Computed values

When BiCs2LaSe4 (space group R-3m) is calculated with HSE06+D3, the average volume per atom is 33.2 Å³ per atom.

When CoH5NaSc (space group P4/nmm) is calculated with r2SCAN, the mass density is 2.93 g/cm³ and the atomisation energy per atom is 3.13 eV/atom.

We ran PBE on CaIrSi3 (space group I4mm) and found that its net magnetic moment μ is 0.00 μ_B/atom.

We ran r2SCAN+U on Ac2NiMnO6 (space group R-3) and found that its net magnetic moment μ is 0.50 μ_B/atom.